DFT results

Ta_Mo at the 1/2⟨111⟩ screw dislocation in Mo (molybdenum) (Im-3m) (Burgers vector b = 1/2⟨111⟩, ξ = ⟨111⟩, linear defect density of 1 per 8.1 Å) was studied in DFT (PBEsol), where its distance from Ta to its nearest atom (at the core) equals 2.68 Å, its Löwdin charge of Ta (at the core) equals 0.04 e, its distance of its best site from the core's centre equals 5.3 Å and its excess Voronoi volume of its best site in the clean core equals 0.6 %.

Ta on an interstitial site at the Frank sessile partial dislocation of interstitial type in Si (silicon) (Fd-3m) (Burgers vector 1/3⟨111⟩, line along ⟨110⟩, fault plane (111), core structure: 5/7 ring, with every atom fourfold, one defect per 15.4 Å of line) was studied in DFT (r2SCAN), where its distance from Ta to its nearest atom (at the core, charge 0) equals 2.49 Å, its Löwdin charge of Ta (at the core, charge 0) equals 0.36 e, its Hirshfeld moment of Ta (at the core, charge 0) equals 0.50 μB, its distance of its best site from the core's centre (charge 0) equals 1.9 Å and its excess Voronoi volume of its best site in the clean core (charge 0) equals 1.2 %.